Computed values

LDA predicts that CdHgTe2 (P4/mmm) has an electronic DOS in a window of about ±0.2 eV centered on the Fermi energy of 0.451 states/eV per atom, a mean carrier speed at the Fermi energy of 7.511 10⁵ m/s, a Hill shear modulus of 26.43 GPa, an E_Hill of 70.03 GPa, a C11 of 102.0 GPa and a C12 of 64.22 GPa.
LDA gives Nb2TiSiC4 (P3m1, no. 156) an electronic DOS in a window of about ±0.2 eV centered on the Fermi energy of 0.454 states/eV per atom.
mBEEF gives Ba2GaSe (Cmcm, no. 63) an electronic DOS in a window of about ±0.2 eV centered on the Fermi energy of 0.591 states/eV per atom.
LDA gives WPd6Ga (P4/mmm, no. 123) (-1% biaxial strain in the (100) plane) an electronic DOS in a window of about ±0.2 eV centered on the Fermi energy of 0.713 states/eV per atom.
MS-B86bl gives SbB2NAs2 (Imm2, no. 44) (at 1 GPa) an electronic DOS in a window of about ±0.2 eV centered on the Fermi energy of 0.224 states/eV per atom.
PBEsol gives Ti3V2N4 (C2/m, no. 12) an electronic DOS in a window of about ±0.2 eV centered on the Fermi energy of 0.320 states/eV per atom, a Hill shear modulus of 163.1 GPa, an E_Hill of 403.3 GPa, a Poisson's ratio (Voigt–Reuss–Hill average) of 0.236, an aggregate compressional wave velocity VP of 9.124 km/s and a polycrystalline shear wave velocity of 5.360 km/s.
PBEsol predicts that RhPdNi2Ge2 (P4mm, no. 99) (+1.5% uniaxial strain along [100], other dimensions held) has an electronic DOS in a window of about ±0.2 eV centered on the Fermi energy of 0.406 states/eV per atom, an energy relative to the unstrained structure of 2.055 meV/atom and a uniaxial stress (+ tensile, − compressive) of 3.538 GPa.
r2SCAN predicts that Y2Pt2In (P4/mbm) (+3% biaxial strain in the (001) plane, other dimensions held) (remark: doubtful) has an electronic DOS in a window of about ±0.2 eV centered on the Fermi energy of 0.482 states/eV per atom.
AM05 predicts that AgSbO2 (R-3m, no. 166) has an electronic DOS in a window of about ±0.2 eV centered on the Fermi energy of 1.046 states/eV per atom and a mean carrier speed at the Fermi energy of 2.695 10⁵ m/s.
LAK gives Sc2ZrAs3 (I4/mmm) an electronic DOS in a window of about ±0.2 eV centered on the Fermi energy of 0.274 states/eV per atom.
BEEF-vdW gives WMo2SiN2 (P4mm, no. 99) an electronic DOS in a window of about ±0.2 eV centered on the Fermi energy of 0.454 states/eV per atom.
LDA gives WAs2 (C2/m) (+1.6% biaxial strain in the (001) plane) an electronic DOS in a window of about ±0.2 eV centered on the Fermi energy of 0.442 states/eV per atom.